* CaMg3Ti4O12 (Pm): r²SCAN (remark: doubtful: the cell and its end members may not have kept one structure) CaTiO3–MgTiO3 mixing energy (Pnma endmembers as reference) 18.89 meV/atom